| crystal | space group | case | functional | remark | specific surface energy [J m-2] |
|---|---|---|---|---|---|
| alpha-PbO2-type GeO2 | - | (010)-oriented surface, d_slab = 13.5 Å | rigid-ion Morse (force field) | - | 1.7 |
| WC-type MoP | - | (11-20)-oriented surface, d_slab = 8.0 Å | LDA | doubtful: it includes the strain energy of another functional's geometry | 2.9 |
| rock-salt MnO | Fm-3m | (001) surface, 4.3 Å film | GGA-PBEsol | not the ground state | 0.6 |
| InGaBi2 | P-4m2 | (001)-oriented surface, d_slab = 19.2 Å | GGA-PBEsol | - | 0.3 |
| TiGeSi | C2/c | (001)-oriented surface, d_slab = 10.8 Å | PET-OMAD-S (machine-learned potential) | - | 1.8 |
| PdNiGeSi | Pmc2_1 | (010)-oriented surface, d_slab = 17.8 Å | GGA-PBE | doubtful: it includes the strain energy of another functional's geometry | 1.5 |
| Mg3Zn2O5 | Immm | (010) surface, 8.6 Å film | rigid-ion Morse (force field) | - | 1.1 |
| Cr2GaC MAX phase | P63/mmc | (10-10) surface, 7.4 Å film | GGA-PBEsol | - | 2.9 |
| PtNiAl3 | P3m1 | (11-20)-oriented surface, d_slab = 8.2 Å | r²SCAN | - | 1.7 |
| Co2PtNi2 | R3m | (11-20)-oriented surface, d_slab = 6.4 Å | MACE-MPA-0 (machine-learned potential) | - | 2.2 |
| HfWC | P3m1 | (11-20)-oriented surface, d_slab = 4.7 Å | SevenNet-l3i5 (machine-learned potential) | - | 3.0 |
| GeSi5C2 | R3m | (11-20)-oriented surface, d_slab = 6.5 Å | PBE+D3(BJ) | doubtful: it includes the strain energy of another functional's geometry | 1.1 |
| Na2S | Fm-3m | (110)-oriented surface, d_slab = 15.8 Å | PBE+D3(BJ) | doubtful: it includes the strain energy of another functional's geometry | 0.6 |
| MgAl | R-3m | (10-10)-oriented surface, d_slab = 14.0 Å | MEAM (force field) | - | 0.7 |
| EuO | Fm-3m | (110) surface, 5.3 Å film | MACE-MPA-0 (machine-learned potential) | - | 1.2 |
| fluorite-type NiSi2 | - | (111)-oriented surface, d_slab = 6.2 Å | LDA | - | 1.3 |